Simulation summary

## PtCs2F6(10-10) slab (P-3m1, trigonal), film 10.7 angstroms in thickness
HSEsol results
E_vac − E_VBM: 6.89 eV

## Zr6SiSb2 (P-62m)
PET-MAD-S 1.6 (machine-learned potential) results
elastic constant C44: 59.53 GPa
Hill-averaged Poisson ratio: 0.296
longitudinal wave velocity of the polycrystalline aggregate: 4.982 km/s
polycrystalline shear wave velocity: 2.684 km/s
Θ_D (elastic): 318.7 K

## LaLi3As2(10-10) slab (P-3m1, trigonal), film 7.5 angstroms in thickness
DFT (r2SCAN) results
surface formation energy: 1.13 J/m^2

## Fe2HfGe(110) slab (Fm-3m, cubic), film 4.2 angstroms in thickness
PBEsol+DMFT results
maximum dynamically screened moment of a d shell in the paramagnetic state: 0.773 μB
max. instantaneous d moment: 1.858 μB
mass enhancement m*/m: 2.000

## MgGeF4 (P1, triclinic)
DFT (LDA) results
remark: doubtful
electron band mass: 2.33 m0

## ReAcMgO6 (P312, trigonal)
hybrid DFT (HSE06) results
calculated bandgap: 3.16 eV

## Ga5Co2Sr(100) slab (Immm, orthorhombic), film 5.9 angstroms in thickness
hybrid DFT (HSE06) results
calculated bandgap: 0.00 eV

## SnLa2I2 (P-3m1, trigonal), ultrathin sheet, 1L
DFT (LDA) results
electron affinity χ: 4.62 eV

## BiCa2F(001) slab (P21/c, monoclinic), film 6.9 angstroms in thickness
hybrid DFT (HSE06) results
average nearest-neighbor distance: 2.466 Å
vertical distance between the film's topmost and bottommost nuclei: 5.396 Å
shortest interatomic distance: 2.175 Å

## MgHfSn2 (R-3m)
DFT (PBEsol) results
remark: without LO-TO splitting
highest optical phonon frequency at Γ: 256 cm-1

## AgF2H (R-3m, rhombohedral), V_H⁰ center, 32-atom cell, chemical potentials of the pure elements
DFT (LDA) results
remark: doubtful: it includes the strain energy of another functional's geometry
ΔE_f: 2.44 eV

## NbTaC2 (P-6m2, hexagonal)
hybrid DFT (HSE06) results
remark: doubtful: the k-mesh, or the interpolation on it, may be too coarse
near-Fermi-level density of states (DOS, window half-width ≈ 0.4 eV): 0.315 states/eV per atom

## Fe5B2Si (I4/mcm), Ni substituting for Fe (3-fold site), 1 in 20
DFT (PBEsol) results
remark: doubtful: it relaxed to a cell whose proportions differ from the given one's by over 8%
near-Fermi-level density of states (DOS, window half-width ≈ 0.4 eV): 0.892 states/eV per atom
DOS spin polarization near E_F: -37.58 %
net spin magnetic moment per cell: 28.78 μB
max. atomic spin moment m_s: 1.881 μB

## hexagonal AlPdGd
PBEsol+DMFT results
maximum dynamically screened moment of a d shell in the paramagnetic state: 0.001 μB
max. instantaneous d moment: 0.769 μB
mass enhancement m*/m: 1.002

## In2TeSe (Cm), sheet, 1 layer
MGGAC results
remark: doubtful
E_vac − E_VBM: 5.87 eV

## Cu2V(001) slab (I4/mmm, tetragonal), film 11.3 angstroms in thickness
HISS results
E_vac − E_F: 3.70 eV

## Cd4Mg2S3Se3 (P2/m, monoclinic), V_Mg⁰ center, 24-atom cell, chemical potentials of the pure elements
mBEEF results
remark: doubtful: it includes the strain energy of another functional's geometry
ΔE_f: 4.37 eV

## Al2CaO4 (P21/m, monoclinic), H_O center (site 3 of 4), 6.25% H-doped
vdW-DF-cx results
net spin magnetic moment per cell: 1 μB
max. atomic spin moment m_s: 0.226 μB

## Au3Pt (I4/mmm, tetragonal)
DFT (r2SCAN) results
E_form: 0.02 eV per atom

## TiNa2F6 (P-31m, trigonal)
DFT (PBEsol) results
isotropic shear modulus μ (Hill approximation): 25.01 GPa
polycrystalline Young's modulus (Hill): 63.58 GPa
elastic constant C11: 72.54 GPa
elastic constant C12: 27.09 GPa
elastic constant C13: 35.24 GPa
elastic constant C33: 78.21 GPa

## Al2CrNb3C2 (P3m1, trigonal)
HSE12 results
near-Fermi-level density of states (DOS, window half-width ≈ 0.4 eV): 0.269 states/eV per atom

## Al4Ag4CaSr (Imma, orthorhombic)
DFT (PBEsol) results
E_form: -0.27 eV per atom

## TlRuOCl4, V_Tl⁰ center in a sheet, 28 atoms per supercell
hybrid DFT (HSE06) results
E_vac − E_F: 7.21 eV

## Sc2S2BrI (Pmm2, orthorhombic), ultrathin sheet, 2-layer slab
rVV10 results
remark: doubtful
electron band mass: 1.14 m0

## Al2InNP2 (I-4m2, tetragonal)
DSH results
calculated max. energy gap near E_F: 1.090 eV
calculated electronic gap between occupied and empty levels: 1.090 eV

## Au2In2SnBi (R3m), neutral Sn-on-Bi antisite, 24-atom cell
TASK results
near-Fermi-level density of states (DOS, window half-width ≈ 0.4 eV): 0.335 states/eV per atom

## Mo4VGeSi2 (I4/mcm, tetragonal)
hybrid DFT (HSE06) results
near-Fermi-level density of states (DOS, window half-width ≈ 0.4 eV): 0.415 states/eV per atom

## NiTe(11-20) slab (R3m, rhombohedral), film 15.5 angstroms in thickness
DFT (PBEsol) results
surface formation energy: 0.66 J/m^2

## Pt2Hf(001) slab (I4/mmm, tetragonal), film 13.0 angstroms in thickness
DFT (r2SCAN) results
calculated bandgap: 0.00 eV

## NiSe2V2O10 (P-1, triclinic)
DFT (r2SCAN) results
max. atomic spin moment m_s: 1.616 μB

## Mo2Ge3 (C2/m, monoclinic), Mo_i⁰ center, molybdenum-rich, 30 atoms/cell
r2SCAN+D3(BJ) results
remark: doubtful: it includes the strain energy of another functional's geometry
ΔE_f: 0.10 eV

## Sc3FeGa3Sn2 (P-62m), (10-10) surface, 6.0 Å film
PET-OMat-S (machine-learned potential) results
surface formation energy: 0.80 J/m^2